r²SCAN run on intermetallic MnPd₆Bi [Fm3̄m] finished: ΔEf = -0.30 eV/atom
r2SCAN, against HSE06's band edges run on zinc-blende GaN [F-43m], interstitial Ar finished: donor level below the CBM = 0.81 eV, deepest defect level measured from the nearest band edge = 1.48 eV
HSE06 run on bismuth indium oxide (Bi₃InO₇) [C222₁] finished: theoretical energy gap = 0.37 eV
r2SCAN+rVV10 run on cerium cobalt copper germanide (Ce₂CoCuGe₄) [Amm2], (100) surface finished: surface energy = 1.29 J/m²
r²SCAN run on titanium tantalum carbide (TiTaC₂) [P4/mmm], dilute limit of Te doping finished: enthalpy of solution of Te substituting for C = 5.58 eV, C-site substitutional solution enthalpy of Te at solute saturation = 6.17 eV, Te_C defect relaxation volume ΔV_rel = 20.2 Å³
r²SCAN run on intermetallic WAl₅ [P6₃22] (remark: −2.28 eV on another face) finished: Ead of O using r²SCAN = -2.074 eV
r²SCAN run on yttrium iron chromium oxide (Y₂FeCrO₆) [P2₁/c] finished: net spin moment = 0.00 Bohr magnetons per atom
r²SCAN run on Tb3Al [Pm-3m], (110) surface finished: surface energy = 1.18 J/m²
r²SCAN run on intermetallic LaCo₂Ga₅(010) surface [Immm] finished: surface energy = 1.36 J/m²
r²SCAN run on lithium zinc fluoride (Li₂ZnF₄) [C2/m] finished: volumetric mass density = 3.25 g/cm^3, formation energy with respect to competing phases = 26 meV/atom, E_coh per atom = 4.06 eV/atom
r²SCAN run on W2O3(PO4)2 [Pnma] finished: theoretical energy gap = 2.90 eV
r²SCAN run on cobalt carbide (Co₃C) [Pnma] finished: shear modulus G = 72 GPa, Young's modulus E = 198 GPa